Simulation summary

Zn2SSe [P3m1, #156], neutral vacancy on the zinc sublattice (V_Zn) (site 1 of 6), 36 atoms per supercell, pure elements as reference by PBEsol → formation energy 3.0 eV
CuPt-ordered InGaSb2, neutral antimony antisite on the gallium site (Sb_Ga), 28 atoms per supercell, pure elements as reference by WC (remark: doubtful: it includes the strain energy of another functional's geometry) → formation energy 1.5 eV
MgHgZn3S5 [Cm, #8], neutral mercury antisite on the zinc site (Hg_Zn) (site 3 of 3), 30 atoms per supercell, pure elements as reference by LDA (remark: doubtful: it includes the strain energy of another functional's geometry) → formation energy 1.1 eV
InGaAl2O6 [R3, #146], neutral vacancy on the aluminum sublattice (V_Al) (site 2 of 2), 40 atoms per supercell, pure elements as reference by PBEsol → formation energy 11.0 eV
hexagonal lanthanum oxysulfide, neutral vacancy on the sulfur sublattice (V_S), 30 atoms per supercell, pure elements as reference by PBE → formation energy 4.8 eV
AgCuAl [Imm2, #44], neutral vacancy on the copper sublattice (V_Cu), 27 atoms per supercell, pure elements as reference by LDA (remark: doubtful: it includes the strain energy of another functional's geometry) → formation energy 0.6 eV
Sr3Zn4Sb4 [C2/m, #12], neutral vacancy on the strontium sublattice (V_Sr) (17-fold site), 33 atoms per supercell, pure elements as reference by PBE (remark: doubtful: it includes the strain energy of another functional's geometry) → formation energy 1.3 eV
GeSiC2 [R3m, #160], neutral vacancy on the germanium sublattice (V_Ge), 28 atoms per supercell, pure elements as reference by PBE → formation energy 4.0 eV
TiSiN2O [P1, #1], neutral vacancy on the nitrogen sublattice (V_N) (next to 1 Si and 2 Ti), 30 atoms per supercell, pure elements as reference by LDA → formation energy 4.4 eV
TiVO4 [Cmmm, #65], neutral vacancy on the oxygen sublattice (v_O) (next to 2 Ti and 1 V), 24 atoms per supercell, pure elements as reference by PBE (remark: doubtful: it includes the strain energy of another functional's geometry) → formation energy 4.0 eV
HfSSe [P3m1, #156], neutral vacancy on the sulfur sublattice (V_S), referenced to the elemental phases, 27 atoms per supercell, biaxial ε_∥ = +1.5% in (0001) by LDA (remark: doubtful: it includes the strain energy of another functional's geometry) → formation energy 3.8 eV
Ge2Sc2Te5 [P-3m1, #164], neutral hydrogen interstitial defect (H_i), 36 atoms per supercell, pure elements as reference by rVV10 → formation energy 2.1 eV
calcium cyanamide [R-3m, #166], neutral interstitial calcium (Ca_i), 32 atoms per supercell, pure elements as reference by LDA → formation energy 1.7 eV
NbMoS2Se2 [P3m1, #156], neutral sulfur antisite on the molybdenum site (S_Mo), 24 atoms per supercell, pure elements as reference by PET-OMat-S (machine-learned potential) (remark: doubtful: it includes the strain energy of another functional's geometry) → formation energy 5.6 eV
hcp ruthenium metal, neutral vacancy (V_Ru), 36 atoms per supercell, pure elements as reference by GFN1-xTB (tight binding) → formation energy 0.8 eV
Cd2SSe [P3m1, #156], neutral vacancy on the cadmium sublattice (V_Cd) (next to 3 S and 1 Se), 36 atoms per supercell, pure elements as reference by MACE-MPA-0 (machine-learned potential) → formation energy 2.2 eV
WTiC2 [R-3m, #166], neutral vacancy on the tungsten sublattice (V_W), 28 atoms per supercell, pure elements as reference by LAK (remark: doubtful: it includes the strain energy of another functional's geometry) → formation energy 2.5 eV
PbCdTe2 [R-3m, #166], neutral lead antisite on the tellurium site (Pb_Te), 28 atoms per supercell, pure elements as reference by PBE (remark: doubtful: it includes the strain energy of another functional's geometry) → formation energy 1.6 eV
Na2FeZnAs2 [P-4m2, #115], neutral vacancy on the iron sublattice (V_Fe), 24 atoms per supercell, pure elements as reference by PET-OMat-S (machine-learned potential) (remark: not the ground state) → formation energy -0.2 eV
Li4Mg2SiSn [Cmm2, #35], neutral magnesium antisite on the lithium site (Mg_Li) (site 1 of 5), 32 atoms per supercell, pure elements as reference by PBEsol → formation energy 0.9 eV
MgAg2Cd [Fm-3m, #225], neutral magnesium antisite on the cadmium site (Mg_Cd), 32 atoms per supercell, pure elements as reference by SevenNet-l3i5 (machine-learned potential) → formation energy -0.3 eV
CaMg4Hf [P-6m2, #187], neutral vacancy on the hafnium sublattice (V_Hf), 36 atoms per supercell, pure elements as reference by PBE → formation energy 0.5 eV
willemite-II Si3N4 [I-43d], neutral O interstitial, 28-atom cell, N-rich by PBEsol (remark: doubtful) → formation energy 1.8 eV
AgAl [P-6m2], neutral Al-on-Ag antisite, 36-atom cell, Al-rich by PET-OMat-S (machine-learned potential) → formation energy 0.4 eV